Computed values

Task: estimate the HSE06 result for an O vacancy with added F near the interface of amorphous HfO2 on amorphous SiO2 (model 2) (1.0 Å into the amorphous HfO2 from interface 1) (remark: one site in one model).
Answer: net spin polarization N↑ − N↓ in charge state +1 0.00 μB, minimum bond length at the F atom (F–Hf bond), charge state +1 2.183 Å and intrinsic atomic orbital (IAO) partial charge of F in charge state +1 -0.48 e